Calculated properties

Crystal & Symmetry & System & Functional & Remark & Result \\
\hline
surface-bound AlH(acac) on Ir(111) & - & acac: acetylacetonate & rev-vdW-DF2 & this method missed its lab check & ΔE$_{f}$ [Al(s), CH$_{4}$(g), H$_{2}$O(g), H$_{2}$(g) reference] 0.89 eV \\
Si2ON2 & Cmc21 & Gd on Si's site & HSE & - & r$_{min}$(Gd–O), charge state q = +3 2.10 Å; Gd displacement from the ideal lattice site, charge state +3 2.46 Å; r$_{min}$(Gd–O), charge state q = 0 2.08 Å; Gd displacement from the ideal lattice site, charge state 0 0.98 Å; r$_{min}$(Gd–O), charge state q = -1 2.07 Å; Gd displacement from the ideal lattice site, charge state -1 0.42 Å \\
interstitial H in amorphous In-Zn oxide (In:Zn = 1:5) & - & 150-atom sample no. 3 & DD-PBE0 + transition-state theory with r²SCAN prefactors & a learned potential made the glass; the activation energy is too high, to judge by measurements & base-10 logarithm of the defect diffusivity in cm²/s at 100 °C in the +1 charge state -16.8; base-10 logarithm of the defect diffusivity in cm²/s at 200 °C in the +1 charge state -13.4; base-10 logarithm of the defect diffusivity in cm²/s at 300 °C in the +1 charge state -11.3; base-10 logarithm of the defect diffusivity in cm²/s at 400 °C in the +1 charge state -9.9 \\
electron-attachment-induced cleavage of vapor-phase MgBr(OH) into neutral Mg(OH) and the atomic bromine anion & - & - & PBE0-D3(BJ)//ωB97X-D3(BJ) & not checked against measurements & 0 K thermochemical threshold energy 0.82 eV \\
orthorhombic antipolar HfO$_{2}$ (space group No. 61, Pbca) containing yttrium on 6.25% of its cation sites and charge-balancing oxygen vacancies on 1.56% of its O sites & - & fully relaxed, single Hf$_{30}$Y$_{2}$O$_{63}$ SQS & r²SCAN+rVV10 & - & volume per cation site 33.32 Å3 \\
La$_{11}$Ni$_{4}$In$_{9}$ & Cmmm & DFT-r2SCAN optimised structure, c$_{0}$ < a$_{0}$ < b$_{0}$ & GGA-PBEsol & - & ballistic conductance per unit area across the (111) plane 0.340 ×10¹⁵ S/m² \\
AlCl(OH)⁺ + OH + 2e⁻ channel in electron ionization of gas-phase AlCl(OH)$_{2}$ & - & - & ωB97M-V//ωB97X-D3(BJ) & not checked against measurements & 0 K thermochemical threshold energy 12.96 eV \\
substitutional Ag on one Si site 2.5 Å below the Si-terminated (112) surface of tetragonal MoSi$_{2}$ & - & - & r²SCAN+rVV10 on rescaled rev-vdW-DF2 geometries & the same calculation in rev-vdW-DF2 missed its lab check on pure metals & substitution energy of Ag for Si relative to bulk Ag and bulk Si 3.05 eV; seg. energy (ref. like site at depth 4.4 Å, negative favors this site) -0.16 eV \\